Computed values

1. HfVInN (space group P$\bar{3}$m1): HSE N(E) within ~0.2 eV of E$_{F}$ 0.312 states/eV per atom
2. W$_{3}$VCN (space group Imm2): GGA-PBEsol N(E) within ~0.2 eV of E$_{F}$ 0.407 states/eV per atom
3. VPt2Al (space group Fm-3m): AM05 N(E) within ~0.2 eV of E$_{F}$ 1.202 states/eV per atom, Fermi velocity averaged over the Fermi surface 2.532 10⁵ m/s, DOS spin polarization near E$_{F}$ 45.51 %, maximum site-projected spin moment 1.411 Bohr magnetons
4. WNbMo6 (space group Amm2): TPSS N(E) within ~0.2 eV of E$_{F}$ 0.566 states/eV per atom
5. CV$_{2}$ (space group P$\bar{3}$m1), sheared by +5.4% between the [0001] and [1$\bar{1}$00] axes: HSE N(E) within ~0.2 eV of E$_{F}$ 0.333 states/eV per atom, Fermi velocity averaged over the Fermi surface 3.261 10⁵ m/s, E$_{strained}$ − E$_{unstrained}$ 3.237 meV/atom, tangential stress 0.586 GPa
6. W2Ti2CuAl3 (space group P4mm): GGA-PBEsol N(E) within ~0.2 eV of E$_{F}$ 0.900 states/eV per atom, polycrystalline shear modulus in the Voigt-Reuss-Hill approximation 52.10 GPa, modulus of elasticity (Hill average) 141.0 GPa, elastic constant C$_{11}$ 194.8 GPa, elastic constant C$_{12}$ 161.1 GPa, elastic constant C$_{13}$ 122.3 GPa
7. Zr$_{2}$S (space group P6$_{3}$/mmc), uniaxial strain ε = +1.5% along [0001]: HSE N(E) within ~0.2 eV of E$_{F}$ 0.340 states/eV per atom, E$_{strained}$ − E$_{unstrained}$ 3.241 meV/atom, uniaxial stress (tension positive) 3.481 GPa
8. ReSeTe (space group P3m1), cell parameters taken from CrSeTe: v2-sregTM N(E) within ~0.2 eV of E$_{F}$ 0.778 states/eV per atom, Fermi velocity averaged over the Fermi surface 2.901 10⁵ m/s, DOS spin polarization near E$_{F}$ 50.93 %, maximum site-projected spin moment 1.161 Bohr magnetons
9. BaIr2Cu (space group R3m), -1.2% biaxial strain in the (0001) plane: GGA-PBEsol N(E) within ~0.2 eV of E$_{F}$ 1.006 states/eV per atom, Fermi velocity averaged over the Fermi surface 2.638 10⁵ m/s, E$_{strained}$ − E$_{unstrained}$ 7.743 meV/atom, average in-plane normal stress (+ tensile, − compressive) -4.740 GPa
10. Ca$_{2}$Mn$_{2}$Ge$_{2}$C (space group C2/m): HSE12s N(E) within ~0.2 eV of E$_{F}$ 0.169 states/eV per atom, DOS spin polarization near E$_{F}$ 91.13 %, maximum site-projected spin moment 3.957 Bohr magnetons
11. Zr$_{2}$AlC (space group R3m), cell parameters taken from Ti$_{2}$AlC: GGA-PBEsol N(E) within ~0.2 eV of E$_{F}$ 0.687 states/eV per atom, Fermi velocity averaged over the Fermi surface 3.175 10⁵ m/s
12. TaTiGe (space group P$\bar{6}$2m): WC (remark: doubtful: the average over energy may be far from the value at the Fermi level itself, and can even change the other way) N(E) within ~0.2 eV of E$_{F}$ 0.760 states/eV per atom
13. TaZrCrMo$_{3}$ (space group R3m): r²SCAN (remark: doubtful: the average over energy may be far from the value at the Fermi level itself, and can even change the other way) N(E) within ~0.2 eV of E$_{F}$ 0.583 states/eV per atom
14. SrPt3In2 (space group P6/mmm): mBEEF N(E) within ~0.2 eV of E$_{F}$ 0.284 states/eV per atom
15. FeCo2PdN (space group P4/mmm): SCAN N(E) within ~0.2 eV of E$_{F}$ 0.555 states/eV per atom, DOS spin polarization near E$_{F}$ -74.88 %, maximum site-projected spin moment 3.027 Bohr magnetons
16. MgZrAuAg (space group F$\bar{4}$3m): MS-PBEl N(E) within ~0.2 eV of E$_{F}$ 0.445 states/eV per atom, Fermi velocity averaged over the Fermi surface 5.338 10⁵ m/s
17. 1T-CrTe$_{2}$: LDA N(E) within ~0.2 eV of E$_{F}$ 0.500 states/eV per atom, Fermi velocity averaged over the Fermi surface 5.123 10⁵ m/s, DOS spin polarization near E$_{F}$ 56.84 %, maximum site-projected spin moment 2.325 Bohr magnetons
18. ThSiSe (space group I4/mmm), sheared by +1.5% between the [110] and [001] axes: WC N(E) within ~0.2 eV of E$_{F}$ 0.169 states/eV per atom
19. ZnSe (space group Fm$\bar{3}$m): GGA-PBEsol N(E) within ~0.2 eV of E$_{F}$ 0.350 states/eV per atom, Fermi velocity averaged over the Fermi surface 4.906 10⁵ m/s
20. RuB (space group P-6m2): GGA-PBEsol N(E) within ~0.2 eV of E$_{F}$ 0.269 states/eV per atom, Fermi velocity averaged over the Fermi surface 6.718 10⁵ m/s, polycrystalline shear modulus in the Voigt-Reuss-Hill approximation 195.3 GPa, modulus of elasticity (Hill average) 490.3 GPa, elastic constant C$_{11}$ 571.3 GPa, elastic constant C$_{12}$ 203.1 GPa
21. In$_{2}$AlP$_{2}$Sb (space group P$\bar{3}$m1): LDA N(E) within ~0.2 eV of E$_{F}$ 0.393 states/eV per atom
22. MgSc$_{2}$Ni (space group P4/mmm): r²SCAN N(E) within ~0.2 eV of E$_{F}$ 0.711 states/eV per atom, Fermi velocity averaged over the Fermi surface 3.698 10⁵ m/s, orientationally averaged unscreened plasma frequency 4.358 eV, ab-plane unscreened plasma frequency 4.635 eV, bare c-axis plasma frequency ω$_{p}$,c 3.745 eV, ρ$_{0λ}$ averaged over transport directions 11.90 10⁻¹⁶ Ω m²
23. Sr2Zn4GaSnGe2 (space group Amm2): vdW-DF-C09 N(E) within ~0.2 eV of E$_{F}$ 0.209 states/eV per atom
24. BaMnGa$_{2}$Ge (space group P4/mmm), +2.4% biaxial strain in (100), no Poisson relaxation: GGA-PBEsol N(E) within ~0.2 eV of E$_{F}$ 0.441 states/eV per atom, E$_{strained}$ − E$_{unstrained}$ 15.74 meV/atom, average in-plane normal stress (+ tensile, − compressive) 4.838 GPa
25. BaLaCd$_{2}$Zn$_{2}$ (space group P$\bar{3}$m1), cell parameters taken from BaLaAu$_{2}$Zn$_{2}$: BLYP N(E) within ~0.2 eV of E$_{F}$ 1.078 states/eV per atom
26. HfZr$_{2}$Pt$_{3}$In$_{3}$ (space group Amm2): LDA N(E) within ~0.2 eV of E$_{F}$ 0.316 states/eV per atom
27. HfPdNi$_{2}$Ge$_{2}$ (space group P4mm), +2% equibiaxial strain in (001): GGA-PBEsol N(E) within ~0.2 eV of E$_{F}$ 0.966 states/eV per atom, orientationally averaged unscreened plasma frequency 3.677 eV, ab-plane unscreened plasma frequency 4.015 eV, ρ$_{0λ}$ averaged over transport directions 10.74 10⁻¹⁶ Ω m², basal-plane ρλ 9.392 10⁻¹⁶ Ω m², E$_{strained}$ − E$_{unstrained}$ 4.384 meV/atom
28. Al$_{4}$Sb$_{3}$Se (space group Pmm2), cell parameters taken from Sc$_{4}$Sb$_{3}$Se: r²SCAN N(E) within ~0.2 eV of E$_{F}$ 0.359 states/eV per atom
29. RePt$_{5}$ (space group Cmmm): WC N(E) within ~0.2 eV of E$_{F}$ 1.075 states/eV per atom
30. Nb$_{4}$SiC$_{2}$P (space group P$\bar{6}$m2): HISS+SOC N(E) within ~0.2 eV of E$_{F}$ 0.242 states/eV per atom
31. Mg$_{3}$Ir$_{2}$RhAl$_{3}$ (space group P$\bar{6}$2m): HSE12s+SOC N(E) within ~0.2 eV of E$_{F}$ 0.313 states/eV per atom
32. Ta$_{2}$Nb$_{2}$CN (space group P3m1), +1% equibiaxial strain in (0001): optB86b-vdW N(E) within ~0.2 eV of E$_{F}$ 0.392 states/eV per atom, E$_{strained}$ − E$_{unstrained}$ 3.669 meV/atom, average in-plane normal stress (+ tensile, − compressive) 4.476 GPa